DFT results

[r2SCAN ΔSCF on r2SCAN+rVV10 geometries] non-crystalline SiO2 carrying 4.1 OH per nm² of surface, C atom (in a molecule with no bond to the surface; bonded to 3 H and Si; one of 3 alike) of intact adsorbed SiMe3Cl, 0.69 nm⁻² coverage (remark: its lab check passed, but had no case like this; one small patch, and a learned potential made the glass; the surface is metastable, as it has a lower form): C 1s core-electron binding energy (CEBE) from the adsorbate-free substrate's vacuum level on a scale anchored to one measured line = 289.49 eV
[DFT-r2SCAN] non-crystalline InGaZnO4, Ga atom (bonded to 4 O; 3.46 Å from the defect) at interstitial H (charge -1; as H on metal; nearest metals Zn at 1.7 Å, Zn at 1.7 Å, Ga at 2.8 Å, Zn at 3.4 Å and Ga at 3.5 Å) (remark: not checked against measurements; a learned potential made the glass; usually not the lowest form at this charge; includes a lasting rearrangement of the glass; without the cell's charged background, about 0.2 eV higher per unit of positive charge; with the core hole its sign may differ): initial-state ΔBE(Ga 1s) vs. the Ga mean in the defect-free film = -0.40 eV, initial-state Ga 1s core-level shift (CLS) from the same atom's binding energy in the pristine structure = -0.05 eV
[RPBE//rev-vdW-DF2] reaction Ir(CH2CHCHCH2)Cp(g) + 15/2 chd(g) → Ir(s) + 17/2 C6H6(g) + 4 H2(g) + 3 CH4(g), chd: 1,3-cyclohexadiene (remark: this method missed its lab check, putting depositions too far uphill): reaction energy (electronic) = -7.19 eV, thermodynamic driving force as ΔG of reaction at 200 °C, each gas at 1 bar = -12.05 eV, thermodynamic driving force as ΔG of reaction at 300 °C, each gas at 1 bar = -12.87 eV, thermodynamic driving force as ΔG of reaction at 400 °C, each gas at 1 bar = -13.69 eV
[r2SCAN molecular dynamics] bare amorphous HfO2, recoil ejection of O from the surface, 10.46 eV O recoil perpendicular to and away from the surface, outermost site, 2 O–Hf surface bonds, cell area 1.19 nm², 0 K, one run (remark: a learned potential made the glass): height of the O atom above its initial position at 4.93 fs = 0.54 Å, height of the O atom above its initial position at 10.66 fs = 1.07 Å, height of the O atom above its initial position at 16.67 fs = 1.50 Å, height of the O atom above its initial position at 25.9 fs = 2.02 Å, height of the O atom above its initial position at 36.91 fs = 2.53 Å, height of the O atom above its initial position at 49.61 fs = 3.03 Å
[PBEsol on HSE06 geometries] α-alumina in No. 167, hydrogen-oxygen pair (H_i–O_i), charge 0, spin 1/2, about C1 symmetry, nucleus: Al with 6 O at 1.84 to 2.06 Å, 1.89 Å from the atom with the most spin (remark: this charge is never the stable one; the sign means little, as η is near 1): aluminum-27 nuclear quadrupole coupling eQV_zz/h = -5.44 MHz
[DFT-HSE06] an O vacancy near the interface of amorphous Al2O3 on β-Ga2O3(-201), 0.7 Å into the amorphous Al2O3 from interface 2, at a site bonded to 2 Al + 2 Ga (remark: one site in one model): net spin magnetic moment in charge state 0 = 0.00 Bohr magnetons, minimum Ga–Ga distance across the vacancy (q = 0) = 2.71 Å
[ωB97M-V//ωB97X-D3(BJ)] gaseous InCl2(dmae), name: dichloro(2-dimethylaminoethoxo)indium: proportion of In 5s character in the extra electron's orbital in the optimised anion structure = 41 %, proportion of In 5p character in the extra electron's orbital in the optimised anion structure = 22 %, proportion of Cl 3p character in the extra electron's orbital in the optimised anion structure = 22 %, proportion of O 2p character in the extra electron's orbital in the optimised anion structure = 6 %, fraction of the relaxed anion's excess-electron orbital outside the occupied free-atom shells = 5 %, RMS radius of the excess-electron orbital in the relaxed anion = 2.2 Å
[HSE06 ΔSCF on r2SCAN geometries] β-gallium oxide in No. 12, bismuth dopant on a gallium site (BiGa), charge +2, on the Ga site with 6 O at 1.94 to 2.07 Å, atom: O with 2 Ga at 1.89 to 2.01 Å and 1 Bi at 2.07 Å, 2.1 Å from the defect (remark: such values missed their lab check): O 1s binding energy shift with respect to the corresponding site in the pristine bulk = 1.41 eV, O 1s core-level binding energy shift relative to the average over O sites in the perfect crystal = 1.18 eV
[HSE06-D3(BJ)//r2SCAN+rVV10] hydrogen-passivated silicon (001) surface with 2×1 periodicity, reaction Ge (second layer) + Si (top layer) → Ge (top layer) + Si (second layer) (direct exchange between the top two layers; the two bonded atoms swap places directly, with no adatom or vacancy to help), 2.36 nm² surface cell (remark: not checked against measurements; a bare dimer is flat rather than buckled in some state): energy of reaction = 0.10 eV
[HISS] one added water molecule (whole or as two hydroxyls) in amorphous Ga-Zn oxide (Ga:Zn = 1:2), at a site beside a void where it rests at charge 0 as two hydroxyls, with O bonded to Ga at 1.92 Å, Zn at 2.13 Å, Zn at 2.16 Å, and O bonded to Ga at 1.86 Å, Zn at 2.16 Å (remark: a learned potential made the glass; not checked against measurements, and a related check on crystals missed; one site in one model): total energy of the two-hydroxyl configuration minus that of the molecular configuration = -0.10 eV
[DFT-PBEsol] Sc-substituted wurtzite GaN (50% cation-site substitution), fully relaxed, single Ga24Sc24N48 SQS (remark: not checked against measurements): ε_11^S (static, ⊥ c) = 11.73, ε_zz (static, z ∥ c) at constant strain = 16.47
[r2SCAN+rVV10] clean Ru(0001) surface, band of the Hf-Cl stretch of Cl bonded to Hf (one mode per cell) at the reacting site after the step HfCl4 → HfCl3* + Cl*, cell area 1.0 nm² (remark: the product may have lower forms): avg. bond length (stretching bonds) = 2.328 Å, axial component of the bond's Cartesian interatomic force constant = 13.8 eV/Å²
[harmonic transition-state theory on optB88-vdW//rev-vdW-DF2] the reaction CH3N(CH3)CHCHN(CH3)CH3* → CH3N(CH3)CHCN(CH3)CH3* + H* on Co(0001) (remark: the same calculation in rev-vdW-DF2 missed its lab check on barriers): log10 k_fwd (s⁻¹) at 200 °C = 9.7, log10 k_fwd (s⁻¹) at 300 °C = 10.3, log10 k_fwd (s⁻¹) at 400 °C = 10.8, log10 of the site-normalized backward rate constant in s⁻¹ at unit coverages, 300 °C = 6.8, base-10 logarithm of the reactive sticking coefficient at 300 °C = 0.0
[LAK on r2SCAN geometries] amorphous In-Ga-Zn-O (In:Ga:Zn = 3:1:2), O atom (bonded to 2 In and 1 Ga; 3.53 Å from the defect) at an O vacancy holding two H (charge +2; as one H on metal and a hydroxyl; the missing O was bonded to 4 In; nearest metals In at 2.0 Å, In at 2.2 Å, In at 2.3 Å, In at 2.5 Å and Ga at 3.5 Å) (remark: such values missed their lab check; a learned potential made the glass; includes a lasting rearrangement of the glass): electric quadrupole coupling constant C_Q of the O-17 nucleus = 4.76 MHz
[PBE0-D3(BJ)//ωB97X-D3(BJ)] gas-phase dissociative ionization e⁻ + AlMe2(NMe3) → AlMe2 + NMe3⁺ + 2 e⁻ (remark: not checked against measurements): 0 K thermochemical limit for the reaction = 8.55 eV
[r2SCAN+rVV10] Rh_2 cluster on the bare buckled-dimer Si(100) surface in its p(2×2) cell, lowest energy found, reactions with the surface allowed (remark: this method missed its lab check; it reacts with the surface, and a lower structure may well be missing): E_f/atom, referenced to the bulk metal = 0.31 eV, E_b = (E_slab + n E_atom − E_cluster/slab)/n = 5.48 eV
[r2SCAN ΔSCF on HSE06 geometries] Si(111) with an overlayer of SiO2, Si atom (bonded to 1 H at 1.71 Å and 4 Si at 2.35 to 2.54 Å; bonded to the added H; 3.6 Å into the Si from the interface) at interstitial H (charge -1; 3.0 Å into the Si from the interface) in a stack (remark: atoms' shifts narrowly missed their lab check; one small model of the interface; the frozen core made Si's shifts 12% too large in test molecules): Si 2p core-level shift relative to the same atom in the defect-free structure = -0.49 eV
[CCSD(T)//ωB97X-D3(BJ)] dissociation of gaseous CF2=CH into CF2C and H, parent molecule: 2,2-difluorovinyl radical (remark: not checked against measurements): bond dissociation energy (BDE) at 0 K = 4.29 eV
[rev-vdW-DF2] CH4 adsorbed on bare Cu(100), coverage 0.99 per nm², intact (remark: the same calculation in r2SCAN+rVV10 missed its lab check): adsorption energy (negative if bound) = -0.12 eV
[ωB97X-D3(BJ)] gaseous Ga(PH3), name: (phosphine)gallium: net atomic charge of gallium in the Hirshfeld scheme = -0.09 e, phosphine Hirshfeld charge = 0.09 e, Hirshfeld spin density on Ga = 0.80, Hirshfeld ρ_spin(PH₃) = 0.20
[DFT-HSE06] 4H-silicon carbide, phosphorus-hydrogen pair (P_Si–H_i), lowest-energy structure taken separately for each charge (remark: the pair may not be bound; it may have changed its form; not checked against measurements): strain-induced shift in formation energy under +2% in-plane biaxial strain on (001), q = +2, E_F = E_VBM = 175 meV
[optB88-vdW//rev-vdW-DF2] AlClF2(ads) → AlClF(ads) + F(ads) on IrAl(110) with mixed Al/Ir termination (remark: the same calculation in rev-vdW-DF2 missed its lab check): activation energy (E_a) relative to the adsorbed reactant state = 0.75 eV, E_TS relative to the gas-phase reactant = -1.56 eV
[LDA + Landauer transport] Co substituting for Al at the (211) twin boundary in θ-CuAl2, 1.36 solutes per nm² of boundary (remark: the same calculation in r2SCAN missed its lab check on pure metals' clean boundaries; may include another fault beside the boundary; what a magnetic solute adds depends strongly on the functional; the functionals differ on the solute's moment; may not be converged; its magnetic state is unsure): added area-specific resistance vs. the undoped boundary = 0.176 fΩ m², AR = 1.03 fΩ m², average electron reflection coefficient = 50.6 %, Landauer conductance per unit cross-sectional area = 0.4938 ×10¹⁵ S/m²
[DFT-HSE06] β-silicon nitride in No. 176, zinc dopant on a silicon site (ZnSi), lowest-energy structure taken separately for each charge (remark: the supercell may bias an open shell's anisotropy; not checked against measurements): shift of the defect formation energy on -1.5% hydrostatic volume change, q = -1, Fermi level pinned at the valence band maximum = 217 meV, shift of the defect formation energy on +1.5% hydrostatic volume change, q = -1, Fermi level pinned at the valence band maximum = -218 meV, strain-induced shift in formation energy under -2% in-plane biaxial strain on (001), q = -1, E_F = E_VBM = 455 meV, strain-induced shift in formation energy under +2% in-plane biaxial strain on (001), q = -1, E_F = E_VBM = -524 meV, strain-induced shift in formation energy for the lowest-energy defect orientation, uniaxial stress along [100], -1% strain, q = -1, E_F = E_VBM = 12 meV, strain-induced shift in formation energy for the lowest-energy defect orientation, uniaxial stress along [100], +1% strain, q = -1, E_F = E_VBM = -107 meV
[CCSD(T)//ωB97X-D3(BJ)] e + OsI → Os+ + I- + e (ion-pair production, gas phase) (remark: not checked against measurements; includes a large, rough spin-orbit shift): 0 K thermochemical limit for the reaction = 7.61 eV
[r2SCAN+rVV10] isolated Zn atom on substrate-free 1H-MoS2 single layer with a through-thickness S divacancy, one S atom missing from each face at the same lateral site, at its adsorption site (remark: this method missed its lab check): perpendicular distance from the mid-plane of the sheet = 1.90 Å
[TASK on r2SCAN geometries] InP (F-43m) with Si on 1.56% of the P sites (3.1×10²⁰ cm⁻³), periodic array of neutral dopants, at the undoped r2SCAN+rVV10 lattice, no spin-orbit coupling (remark: not checked against measurements): height of the valence-band maximum (VBM) above the Fermi energy = 0.105 eV, conduction band edge energy measured from the Fermi level = 1.844 eV
[r2SCAN+rVV10] Pca2_1 Hf0.5Zr0.5O2(111) ferroelectric capacitor with Pt(111) electrodes under short-circuit boundary conditions, 6 cation planes thick, ordered alloy, fcc Pt strained to fit the film, abrupt single-domain model, polarization counted from cubic fluorite, polarized from bottom to top, with one O vacancy just above cation plane 1 from the bottom (by its place in the cubic fluorite), on a site that is fourfold in the bulk, one per 45 Å², neutral cell (remark: not checked against measurements; an electrode reconstructed): relaxed d_min(vac–Zr) = 2.22 Å, relaxed d_min(vac–O) = 1.97 Å, relaxed d_min(vac–Hf) = 2.39 Å
[CCSD(T)//ωB97X-D3(BJ)] C3F3 → CF2 + C2F (gas phase), parent molecule: trifluoropropargyl radical (remark: not checked against measurements): bond dissociation energy (BDE) at 0 K = 3.94 eV
[DFT (LDA)] Ga-substituted wurtzite AlN (50% cation-site substitution), fully relaxed, single Al24Ga24N48 SQS, single domain (remark: not checked against measurements): 33 component of the piezoelectric stress tensor e = 1.15 C/m², 31 component of the piezoelectric stress tensor e = -0.55 C/m², 15 component of the piezoelectric stress tensor e = -0.36 C/m², thin-film piezoelectric stress constant e31,f (clamped) = -0.85 C/m²
[RPBE + a Boltzmann size-effect model] AuCu3-type YIn3, no grain boundaries, completely diffuse surface scattering, orientation average (remark: not checked against measurements; its bulk resistivity comes from a calculation that missed its lab check): resistivity at 295 K for a film thickness of 5 nm = 26.7 uOhm cm, resistivity at 295 K for a film thickness of 10 nm = 21.0 uOhm cm, resistivity at 295 K for a film thickness of 20 nm = 18.0 uOhm cm, resistivity at 295 K for a film thickness of 50 nm = 16.3 uOhm cm
[DFT-r2SCAN] 4H-SiC:B (P63mc, 0.781% of Si sites, [B] = 3.8×10²⁰ cm⁻³), neutral dopant in a periodic supercell, hexagonal site with 4 C neighbors, undoped r2SCAN lattice parameters, 3m site symmetry, without SOC (remark: not checked against measurements; another form is close in energy, and other methods may prefer it): hole Fermi energy E_v − E_F of the undoped host at equal hole density in the rigid-band approximation = 0.085 eV, N(E_F) of the undoped host with rigid bands at the same hole concentration = 6.7e+21 per eV per cm³